ZnCdSeS (P3m1), 300 K
functional: r²SCAN
lattice heat conductivity: 10 W m⁻¹ K⁻¹
isotopically pure lattice thermal conductivity: 11 W m⁻¹ K⁻¹
κ$_{L}$ at 100 nm grain size: 5.0 W m⁻¹ K⁻¹
lattice contribution to the thermal diffusivity: 6.4 mm²/s
C$_{V}$/V: 1.62 MJ/(m³ K)
anharmonic phonon line width in % of frequency (heat-capacity-weighted average): 1.1

CrCuSrS$_{3}$ (Cmcm), 300 K
functional: r²SCAN
lattice heat conductivity: 3.8 W m⁻¹ K⁻¹
isotopically pure lattice thermal conductivity: 3.8 W m⁻¹ K⁻¹
κ$_{L}$ at 100 nm grain size: 2.8 W m⁻¹ K⁻¹
lattice contribution to the thermal diffusivity: 1.9 mm²/s
C$_{V}$/V: 2.04 MJ/(m³ K)
anharmonic phonon line width in % of frequency (heat-capacity-weighted average): 2.1